HSE06-D3(BJ)//r2SCAN+rVV10 predicts that the reaction [C2H3O2]* + Mo(NtBu)2(NMe2)2 → NMe2* + [C2H3O2]Mo(NtBu)2(NMe2) (Mo(NtBu)2(NMe2)2 = bis(tert-butylimido)bis(dimethylamido)molybdenum) at a full inhibitor layer of acetic acid (bound by AcOH + OH* → C2H3O2* + H2O; 3.4 per nm²) on amorphous SiO2 with 4.1×10¹⁴ OH/cm² (1.45 nm² cell) (remark: not checked against measurements; one patch of a glass that a learned potential made; the slab has a lower form) has a ΔE_rxn (separated reactants → adsorbed products) of -0.82 eV and a reaction energy to the fully separated products, referenced to the separated reactants of 0.20 eV.
RPBE//r2SCAN+rVV10 predicts that the reaction O-SiMe3* + AlMe3 → O-AlMe2* + SiMe4 (inhibitor's displacement; following O-H* + SiMe3(NMe2) → O-SiMe3* + HNMe2; the grafted Si is bonded to one O of the surface) on α-Al2O3(0001), hydroxylated, 15.3 bridging OH groups/nm² (1.37 nm² cell) (remark: not checked against measurements; other bonds change too) has a reaction energy with both reactants and products at infinite separation of -1.28 eV, a reaction energy to the adsorbed product state, referenced to the separated reactants, before desorption of -1.03 eV and a ΔE_des of the gaseous product of -0.25 eV.
RPBE//r2SCAN+rVV10 gives the etch step *WO2 + *O → WO3(g) (the W is an adatom, and takes O from the terrace) on W(110) with 3.5 O per nm² on its terrace (1.13 nm² cell) (remark: not checked against measurements) a ΔE to the separated products of 4.85 eV, a reaction energy to the adsorbed products, before desorption of 0.62 eV and an energy change on desorption of the gaseous product of 4.22 eV.
rev-vdW-DF2 predicts that the reaction cyclo[CCCCHCH]* → CCHCHCC* on Al/Ir-terminated IrAl(110) (remark: not checked against measurements) has an energy change of the surface reaction, each species adsorbed on its own of -0.85 eV.
rev-vdW-DF2 predicts that Co(CH2CHCH2)(CO)(ads) → Co(CO)(ads) + CH2CHCH2(ads) on Co(0001) (remark: this method puts whole depositions too far uphill) has an energy change of the surface reaction, each species adsorbed on its own of -0.02 eV.
r2SCAN+rVV10 gives the reaction Ru(EtCp)2 → C14H17Ru* + H* (by C-H scission, on the surface's metal atoms; Ru(EtCp)2 = bis(ethylcyclopentadienyl)ruthenium) at a full inhibitor layer of trimethoxy(phenyl)silane (bound by SiPh(OMe)3 → SiC8H11O2* + CH3O*; 1.1 per nm²), less one molecule per cell, on bare TiN(100) (1.78 nm² cell) (remark: not checked against measurements; other bonds change too) a ΔE_rxn (separated reactants → adsorbed products) of -0.36 eV.
ωB97M-V//r2SCAN+rVV10 predicts that the reaction O-H* + HfCl4 → O-HfCl3* + HCl at a full inhibitor layer of aniline (bound by aniline + OH* → C6H6N* + H2O; 2.3 per nm²) on monoclinic ZrO2(-111), hydroxylated (4.5 bridging OH per nm²) (1.33 nm² cell) (remark: not checked against measurements; the separated products may be too high) has a reaction energy to the fully separated products, referenced to the separated reactants of -1.68 eV.
r2SCAN+rVV10//rev-vdW-DF2 gives the reaction SiHBr* → SiH* + Br* on Si-terminated ZrSi2(021) (axes c < a < b) (remark: not checked against measurements) an energy change of the surface reaction, each species adsorbed on its own of -0.95 eV.
r2SCAN+rVV10 gives the reaction PhNMe2 → C8H10N* + H* (by C-H scission; PhNMe2 = N,N-dimethylaniline) on bare Mo(110) (1.12 nm² cell) (remark: not checked against measurements) a ΔE_rxn (separated reactants → adsorbed products) of -4.28 eV.
optB88-vdW//rev-vdW-DF2 gives dissociation of adsorbed CH3CHCH2 into CH3CHCH* and H* on Si-terminated C54 TiSi2(111) (remark: not checked against measurements) an energy change of the surface reaction, each species adsorbed on its own of 0.03 eV.
RPBE//rev-vdW-DF2 gives the reaction Ru(CH3C(O)CHC(CH2)O)(acac)(CO)2* → Ru(acac)(CO)2* + CH3C(O)CHC(CH2)O* on Ru(10-11) (acac: acetylacetonate) (remark: this method puts whole depositions too far uphill) an energy change of the surface reaction, each species adsorbed on its own of -0.71 eV.
rev-vdW-DF2 on r2SCAN+rVV10 geometries gives the reaction Y-O + H2O → Y-OH + H-O of one molecule with one Y-O bond in Y2Si2O7 glass (at one 2.32 Å bond picked for a low transition state, with the attacked Y bonded to 8 O, and the leaving O to 1 Si and 2 Y at angles of 100° and 163° to the bond) (remark: the same calculation in r2SCAN+rVV10 missed its lab check on reaction energies; a learned potential made the glass; other bonds change too; the search is unsure in glasses with a metal; the attacked bond doesn't fully break) a ΔE_rxn (vs. free molecule + empty glass, negative = favourable) of -1.20 eV.
optB88-vdW//rev-vdW-DF2 gives the surface reaction cyclo[CH(O)CHCHCHCHCH](ads) → cyclo[CCHCH(O)CHCHCH](ads) + H(ads) on Ir(211) (remark: not checked against measurements) an energy change of the surface reaction, each species adsorbed on its own of 0.30 eV.
HSE06-D3(BJ)//r2SCAN+rVV10 gives the reaction Br* + H* → HBr(g) (recombinative desorption) at two top atoms that surface each other across a trough (Ge-Br and Ge-H) on otherwise H-terminated Si(110) (1.25 nm² cell) (remark: not checked against measurements) a reaction energy including product desorption of 2.67 eV.
ωB97M-V//r2SCAN+rVV10 predicts that the reaction C5H7O2* + H2O → Hacac + OH* at a full inhibitor layer of acetylacetone (enol) (bound by Hacac + NH2* → C5H7O2* + NH3; 3.4 per nm²) on amorphous Si3N4 with 4.3 NH2 and 4.3 NH per nm² (1.16 nm² cell) (remark: r2SCAN+rVV10 missed its lab check on layers' densities and losses; its edge-sharing tetrahedra may be unusually reactive; one patch of a glass that a learned potential made; the slab has a lower form) has a ΔE_rxn (separated reactants → adsorbed products) of -0.61 eV, a reaction energy to the fully separated products, referenced to the separated reactants of 0.03 eV and a gaseous product desorption energy of 0.64 eV.
r2SCAN+rVV10 gives the reaction H* + H* → H2(g) (recombinative desorption) at the two atoms of the upper terrace's last dimer (Si-H and Si-H) on otherwise clean Si(001)-2×1 with rebonded SB steps (4.73 nm² cell) (remark: not checked against measurements; other bonds change too; the steps were kept buckled, though a level form with spins is lower in some methods) a reaction energy including product desorption of 1.98 eV and a ΔE_des of the gaseous product of 0.04 eV.